TlCeAlS4 (P21/m) by r²SCAN+rVV10 => effective mass of electrons 34.00 m_0
Sc2Fe3Si5 (P4/mnc) by DFT-r2SCAN => bulk modulus B0 159 GPa